DFT results

NiPd$_{4}$Cu [P4/mmm]
functional: DFT (r2SCAN)
volume per atom: 14 Å³ per atom

Cs$_{5}$CuPoO$_{2}$ [P4/mmm]
functional: r2SCAN+rVV10 shifted to the HSE06 gap
calculated absorption onset energy minus bandgap: 1.38 eV
photon energy hν at the 10 per micron onset of direct absorption: 3.61 eV
optical absorption coefficient for vertical transitions at a wavelength of 589 nm: 0.013 per μm
ideal PCE at 0.5 μm absorber thickness (direct transitions only): 4.2 %

KFeInH$_{6}$ [P312]
functional: hybrid DFT (HSE06)
calculated VBM–CBM gap: 3.2 eV

Ba2MnSbSe5 [Cmc21]
functional: r2SCAN+rVV10
formation energy per atom: -1.4 eV per atom

Ag$_{2}$ZnMnO$_{4}$ [P2/m]
functional: r2SCAN+U
net magnetic moment μ: 0.0 Bohr magnetons per atom

Sr2HfGeO6 [P4/mmm]
functional: r2SCAN + SOC
valence-band spin splitting: 0.00 meV
spin-splitting coefficient α$_{VB}$: 0.00 eV Å
conduction-band spin splitting: 0.00 meV
conduction-band spin-splitting coefficient α: 0.00 eV Å

Sr$_{2}$CuTaS$_{5}$ [Cmc2$_{1}$]
functional: DFT (r2SCAN)
resistivity–mean free path product along the worst axis: 619 ×10⁻¹⁶ Ω m²

Y$_{2}$NbRu$_{3}$ [Cmmm]
functional: DFT (r2SCAN)
reflectivity (450 nm): 50 %
reflectivity (550 nm): 52 %
reflectivity (633 nm): 53 %
reflectivity (650 nm): 54 %

barium sulfite [Pm]
functional: DFT (r2SCAN)
VB1–VB2 splitting: 0.01 eV

CaPd6Sn [P-6m2]
functional: DFT (r2SCAN)
volume per atom: 16 Å³ per atom

Li$_{2}$PbNpBr$_{8}$ [P$\bar{1}$]
functional: r2SCAN+rVV10
magnitude of the Np spin magnetic moment with spin-orbit coupling: 2.82 μB
net spin moment with SOC: 2.88 μB per formula unit

yttrium molybdate [P$\bar{4}$2$_{1}$m]
functional: DFT (r2SCAN)
electric field gradient (EFG) V$_{zz}$ at yttrium nuclei: -5.50 ×10²¹ V/m²
Y-site field-gradient asymmetry parameter: 0.05

VMnRuGa [F-43m]
functional: DFT (r2SCAN)
DOS at the Fermi level: 0.42 per eV per atom

FeCoPt [P6$_{3}$/mmc]
functional: DFT (r2SCAN)
reflectivity (450 nm): 64 %
reflectivity (550 nm): 65 %
reflectivity (633 nm): 63 %
reflectivity (650 nm): 63 %

KLuGeS$_{3}$ [P2$_{1}$/m]
functional: r2SCAN+rVV10
normalized first moment of the occupied Ge 4s projected density of states about the VBM: -7.36 eV
4p orbital population per Ge atom (occupied states): 2.1
3p orbital population per S atom (occupied states): 4.7
normalized first moment of the occupied S 3p projected density of states about the VBM: -2.74 eV

HfNbIr6 [P4/mmm]
functional: DFT (r2SCAN)
real part of the dielectric constant at a wavelength of 633 nm: 18
optical dielectric constant (imaginary part, 633 nm): 25